Simulation summary

With SevenNet-l3i5 (machine-learned potential), we obtain for FePd2Pt (Pmmm) (-1.6% uniaxial strain along [010]) an energy relative to the unstrained structure of 1.966 meV atom⁻¹ and an applied uniaxial stress (σ > 0 for tension) of -2.678 GPa. With MACE-MPA-0 (machine-learned potential), we obtain for CdMnTi2O6 (R3) (+1.5% biaxial strain in the (0001) plane) an energy relative to the unstrained structure of 5.491 meV atom⁻¹ and an avg. in-plane stress (+ = tension) of 4.954 GPa. Calculations on ordered MgS0.5Se0.5 (P-4m2) (+1.2% biaxial strain in the (001) plane) with DFT-PBE yield an energy relative to the unstrained structure of 1.002 meV atom⁻¹ and an avg. in-plane stress (+ = tension) of 0.539 GPa. With EAM (force field), we obtain for Fe6Co (C2/m) (+1.6% biaxial strain in the (001) plane) an energy relative to the unstrained structure of 6.664 meV atom⁻¹ and an avg. in-plane stress (+ = tension) of 5.577 GPa. With PET-OMAD-S (machine-learned potential), we obtain for In2NAs (P3m1) (-1% biaxial strain in the (10-10) plane) an energy relative to the unstrained structure of 1.649 meV atom⁻¹ and an avg. in-plane stress (+ = tension) of -1.229 GPa. With SevenNet-0 (machine-learned potential), we obtain for TiTaC2 (R-3m) (-0.8% uniaxial strain along [1-100]) an energy relative to the unstrained structure of 0.669 meV atom⁻¹ and an applied uniaxial stress (σ > 0 for tension) of -2.496 GPa. Calculations on wurtzite HgTe (-0.75% biaxial strain in the (11-20) plane) with PET-MAD-S 1.6+D3(BJ) (machine-learned potential) yield an energy relative to the unstrained structure of 0.588 meV atom⁻¹ and an avg. in-plane stress (+ = tension) of -0.407 GPa. With DFT-PBE, we obtain for TaNb2P3 (Fdd2) (+1.5% shear strain between [010] and [001]) an energy relative to the unstrained structure of 1.167 meV atom⁻¹ and a shear component of the stress tensor of 1.591 GPa. With DFT-PBEsol, we obtain for K4ZnAsP (R3m) (-1.5% uniaxial strain along [11-20]) an energy relative to the unstrained structure of 0.716 meV atom⁻¹ and an applied uniaxial stress (σ > 0 for tension) of -0.414 GPa. Calculations on NaNbSe2 (P63/mmc) (+2.4% biaxial strain in the (0001) plane) with MACE-MPA-0 (machine-learned potential) yield an energy relative to the unstrained structure of 13.68 meV atom⁻¹ and an avg. in-plane stress (+ = tension) of 4.211 GPa. With PET-OMAD-S (machine-learned potential), we obtain for CoAgCu2Al6 (P3m1) (+2.25% shear strain between [1-100] and [11-20]) an energy relative to the unstrained structure of 1.336 meV atom⁻¹ and a shear component of the stress tensor of 1.279 GPa. With DFT (LDA), we obtain for a 2D form of C (+1% biaxial strain in its plane) an energy relative to the unstrained structure of 6.833 meV atom⁻¹ and an average in-plane stress (tensile positive) of 4.123 N/m. Calculations on YSc4N5 (I4/m) (+2% biaxial strain in the (110) plane, other dimensions held) with DFT-r2SCAN yield an energy relative to the unstrained structure of 14.21 meV atom⁻¹ and an avg. in-plane stress (+ = tension) of 8.964 GPa. With DFT (LDA), we obtain for rock-salt InN (Fm-3m) (+1.5% uniaxial strain along [001], other dimensions held) an energy relative to the unstrained structure of 2.339 meV atom⁻¹ and an applied uniaxial stress (σ > 0 for tension) of 4.239 GPa. With DFT-PBEsol, we obtain for In2GaP2As (P3m1) (+3% biaxial strain in the (10-10) plane) an energy relative to the unstrained structure of 16.28 meV atom⁻¹ and an avg. in-plane stress (+ = tension) of 3.518 GPa. With MEAM (force field), we obtain for C14 Laves phase NbFe2 (P63/mmc) (-1.5% biaxial strain in the (0001) plane) an energy relative to the unstrained structure of 5.098 meV atom⁻¹ and an avg. in-plane stress (+ = tension) of -4.123 GPa. Calculations on Se (P3121) (+3% biaxial strain in the (0001) plane) with PBE+D3(BJ) yield an energy relative to the unstrained structure of 3.444 meV atom⁻¹ and an avg. in-plane stress (+ = tension) of 0.757 GPa. Calculations on In6AlBN2P6 (Imm2) (+2.25% uniaxial strain along [010]) with DFT-PBE yield an energy relative to the unstrained structure of 3.438 meV atom⁻¹ and an applied uniaxial stress (σ > 0 for tension) of 2.337 GPa. With SevenNet-l3i5 (machine-learned potential), we obtain for GeSi9 (I-4m2) (-0.8% uniaxial strain along [100]) an energy relative to the unstrained structure of 0.518 meV atom⁻¹ and an applied uniaxial stress (σ > 0 for tension) of -0.998 GPa. Calculations on MnFe (Pm-3m) (-1.5% uniaxial strain along [111]) with MACE-MPA-0 (machine-learned potential) yield an energy relative to the unstrained structure of 2.546 meV atom⁻¹ and an applied uniaxial stress (σ > 0 for tension) of -5.034 GPa. With MACE-MPA-0+D3(BJ) (machine-learned potential), we obtain for BaAg2SnSe4 (I222) (-1.5% uniaxial strain along [001]) an energy relative to the unstrained structure of 0.578 meV atom⁻¹ and an applied uniaxial stress (σ > 0 for tension) of -0.463 GPa. With PET-OMAD-S (machine-learned potential), we obtain for TiO2(B) (C2/m) (-1% uniaxial strain along [010]) an energy relative to the unstrained structure of 0.888 meV atom⁻¹ and an applied uniaxial stress (σ > 0 for tension) of -2.361 GPa. Calculations on Hf5S6Se2Te2 (Cm) (+2% uniaxial strain along [100]) with PBE+D3(BJ) yield an energy relative to the unstrained structure of 0.809 meV atom⁻¹ and an applied uniaxial stress (σ > 0 for tension) of 0.566 GPa. With SevenNet-l3i5 (machine-learned potential), we obtain for monoclinic HfO2 (P21/c) (-3% uniaxial strain along [100]) an energy relative to the unstrained structure of 6.865 meV atom⁻¹ and an applied uniaxial stress (σ > 0 for tension) of -6.001 GPa.